First-principles data

near-interfacial B_i defect in a SiO2/Si3N4 stack, 1.1 Å into the amorphous Si3N4 from interface 2, bonded to 1 N + 2 O at charge +3, bonded to 1 N + 1 O + 1 Si at charge -1 by hybrid DFT (HSE06) (remark: one site in one model; a metastable level; includes a wider rearrangement of the stack; not converged with the cell's size; this method missed its lab check; includes rebonding) -> vertical level above valence band of amorphous Si3N4 (charge 0 to -1) 4.16 eV, relaxation energy after the vertical transition (charge 0 to -1) 3.12 eV, mass-weighted displacement ΔQ between the charge states (0/-1) 16.0 amu^½ Å
amorphous gallium-zinc oxide (5:1 Ga:Zn), O atom (bonded to 3 Ga; 2.48 Å from the defect) at interstitial H (charge -1; as H on metal; nearest metals Zn at 1.6 Å, Ga at 1.8 Å, Ga at 2.7 Å, Ga at 2.8 Å and Ga at 2.8 Å) by DFT (r2SCAN) (remark: such values missed their lab check; a learned potential made the glass; usually not the lowest form at this charge) -> quadrupole coupling C_Q of ¹⁷O 6.63 MHz, field-gradient asymmetry η 0.50
fluorinated monoclinic HfO2(-111), with 18.3 F per nm², C atom (bonded to 2 H, C and S) of intact adsorbed BuSH, coverage 0.76 per nm² by r²SCAN ΔSCF on r²SCAN+rVV10 geometries (remark: not checked against measurements; the surface is metastable, as it has a lower form; a bond of the surface opens) -> core-level C 1s binding-energy shift (relative to C bonded to 2 H, C and S in gaseous BuSH) -0.02 eV, initial-state part of the C 1s shift (relative to C bonded to 2 H, C and S in gaseous BuSH) 1.14 eV, final-state (screening) part of the C 1s shift (relative to C bonded to 2 H, C and S in gaseous BuSH) -1.16 eV
reaction Mo(PhMe)2* → Mo(cyclo[C(CH2)CHCHCHCHCH])(PhMe)* + H* on Mo(110) precovered with 9.1 NH per nm², supercell area of 1.75 nm² by rev-vdW-DF2 (remark: this method missed its lab check on clean surfaces' barriers; the layer has a lower arrangement that the search missed; the barrier may be too high, as the path starts above the reactants' lowest state; the layer rearranges into a higher form than its reference, and a lower one may exist; any barrier to entering the layer is left out) -> energy of the transition state relative to the gas-phase reactant -0.04 eV
6-layer WS2 stack with stacking sequence AbA CaC BcB CaC AbA BcB from bottom to top, stacking notation starts at the bottom, capitals mark anions by r²SCAN+rVV10 -> lattice constant (fixed at the lone layer's) 3.173 Å, electrostatic potential step (vacuum above minus below) -55.2 mV, out-of-plane 2D polarization (positive upward) -0.489 pC/m
hydroxylated (101) face of α-cristobalite SiO2 with 4.9 OH nm⁻² present as single silanols, band of the scissor of OH2 bonded to Mg (one mode per cell) at the reacting site before the step Mg-O-H* + HfCl4 → Mg-O-HfCl3* + HCl (earlier: MgCp2 binds at O-H and loses Cp as CpH, then H2O replaces the grafted group's Cp with OH, releasing CpH), 1.6 nm² surface cell by DFT-PBEsol (remark: not checked against measurements; other bonds also changed, which the equation doesn't show; rough, from few k-points) -> infrared intensity (per cell, summed over both in-plane directions) 51 km/mol
cubic yttria [Ia-3], F_O–Ge_Y center, charge +2, on the Y site with 6 O at 2.25 to 2.33 Å, atom: F with 3 Y at 2.26 to 2.32 Å, 4 O at 2.77 to 2.91 Å and 1 Ge at 2.89 Å, part of the defect by DFT (r2SCAN) -> Bader charge of F (ground state) -0.85 e
gaseous FeBr2, name: iron dibromide by G0W0@ωB97X-D3(BJ)//ωB97X-D3(BJ) (remark: not checked against measurements) -> binding energy of occupied level 1 (counted from the highest, with levels of like energy grouped) 10.5 eV, binding energy of occupied level 2 (counted from the highest, with levels of like energy grouped) 10.7 eV, binding energy of occupied level 3 (counted from the highest, with levels of like energy grouped) 11.0 eV, binding energy of occupied level 4 (counted from the highest, with levels of like energy grouped) 11.2 eV, binding energy of occupied level 5 (counted from the highest, with levels of like energy grouped) 11.3 eV, binding energy of occupied level 6 (counted from the highest, with levels of like energy grouped) 11.8 eV
otherwise bare GaAs(110), reaction In(CH3)2* → InCH3* + CH3* (decomposition of an adsorbed fragment; the group's CH3 moves to a surface Ga atom that is three or more bonds from its site, and its In atom bonds to a surface As atom that is two bonds from its site) at two bonded surface atoms (Ga-CH3 and As-In(CH3)2), 1.35 nm² supercell by HSE06-D3(BJ)//r²SCAN+rVV10 (remark: r2SCAN+rVV10 missed its lab check on barriers; the saddle covers only part of the step; the surface rearranged as it relaxed) -> activation barrier (from the start of the path) 0.24 eV
diffusion of zinc in bulk ruthenium by DFT-PBEsol (remark: the same calculation in r2SCAN missed its lab check) -> energy of the substitutional Zn above the most stable state of Zn there 0.00 eV, energy of the pair of substitutional Zn and a vacancy on Ru sites above the most stable state of Zn there 2.76 eV
clean p(2×2)-reconstructed Ge(100) surface with asymmetric (buckled) dimers after uptake of 12.5 S atoms/nm², 1.28 nm² supercell by r²SCAN+rVV10 (remark: a rebuilt layer, which a real surface needn't reach) -> number of broken back bonds in the cell 14
single Au atom adsorbed on a free-standing 2H-WSe2 monolayer at +4% biaxial strain by hybrid DFT (HSE06) (remark: such values missed their lab check) -> transition level above valence band (+1/0) 0.32 eV, transition level below conduction band (+1/0) 1.17 eV, transition level relative to the vacuum level (+1/0) -5.27 eV, transition level above valence band (0/-1) 1.73 eV, transition level below conduction band (0/-1) -0.25 eV, transition level relative to the vacuum level (0/-1) -3.86 eV
clean p(2×2)-reconstructed Si(100) surface with asymmetric (buckled) dimers after uptake of 6.8 I atoms/nm², 1.18 nm² supercell by r²SCAN+rVV10 -> mean Bader charge (added I bonded to 1 Si) -0.52 e, mean I-Si bond length (added I bonded to 1 Si) 2.455 Å
w-aluminum nitride, Zn_Al–V_Al center, charge 0, spin 1, about Cs symmetry, nucleus: N with 3 Al at 1.89 Å, with the most spin by r²SCAN on HSE06 geometries (remark: the ground state is unsure; may be spin-contaminated) -> quadrupole coupling eQVzz/h of ¹⁴N 5.63 MHz, net spin on the atom (in its Voronoi cell) 0.837 electrons
elementary step SiH2I2* → SiH2I* + I* on TaSi2(10-12) (Si termination) with N(CH3)2 pre-adsorbed at 3.9 per nm², supercell area of 1.53 nm² by rev-vdW-DF2 (remark: this method missed its lab check on clean surfaces' barriers; the layer rearranges into a higher form than its reference, and a lower one may exist; only an estimate, as no saddle converged; it binds differently on the clean surface) -> energy of the transition state less that on the clean surface, both relative to the gas 1.41 eV
HfO2/SiO2 gate stack on Si(110), O atom (bonded to 4 Hf at 2.11 to 2.66 Å; 2.2 Å from the defect's centre; 1.7 Å into the amorphous HfO2 from the SiO2/HfO2 interface nearest the channel's upper face) at an O vacancy (charge +2; 3.5 Å into the amorphous HfO2 from the SiO2/HfO2 interface nearest the channel's upper face) in a stack by r²SCAN ΔSCF on HSE06 geometries (remark: atoms' shifts narrowly missed their lab check; one small model of the interface; includes a wider rearrangement of the stack; atoms move off their sites; the defect has rebonded away from its first site; a final state kept from drawing electrons into an empty level) -> core-level O 1s binding-energy shift (relative to the same atom without the defect) 0.35 eV